{"compound": "surface reaction CH2OH_ads → HCHO_ads + H_ads on single-crystal Ru(10-11)", "method": "optB88-vdW//rev-vdW-DF2", "remark": "not checked against measurements", "ΔE_rxn (species adsorbed separately) [eV]": -0.81}
{"compound": "Mo(110) with 3.6 F per nm² on its terrace", "system": "etch step *MoO2 + *F → MoO2F(g) (the Mo is an adatom, and takes F from the terrace), 1.12 nm² cell", "method": "rev-vdW-DF2//r²SCAN+rVV10", "remark": "not checked against measurements", "reaction energy with the adsorbed products as the final state [eV]": 0.77, "E_rxn to the adsorbed product (lowest-energy configuration found) [eV]": 0.12}